First-principles data

Compound & Case & Functional & Remark & Arrhenius activation energy of the reaction from the adsorbed state (250 °C) [eV] & Log10 of the rate constant of the reaction from the adsorbed state in s⁻¹ (250 °C) & Log10 of the reaction probability per collision (250 °C) \\
\hline
amorphous SiO2 with 4.1 OH per nm² & reaction O-H* + Hf(MeCp)2Me(OMe) → O-Hf(MeCp)2(OMe)* + CH4 (Hf(MeCp)2Me(OMe) = methoxo(methyl)bis(methylcyclopentadienyl)hafnium) at a full inhibitor layer of acetic acid (bound by AcOH + OH* → C2H3O2* + H2O; 3.4 per nm²), 1.45 nm² cell, gas at 10 Pa & transition-state theory on rev-vdW-DF2//r2SCAN+rVV10 & not checked against measurements; one patch of a glass that a learned potential made; the slab has a lower form; with estimated vibrations & 1.65 & -4.4 & -16.9 \\